Task: estimate the GGA-PBEsol result for a neutral gold-on-magnesium antisite (Au_Mg) in cubic magnesium gold nitride Mg3AuN (Pm-3m) (simulation box of 40 atoms).
Answer: density of states within about 0.4 eV of the Fermi level 0.316 states/eV per atom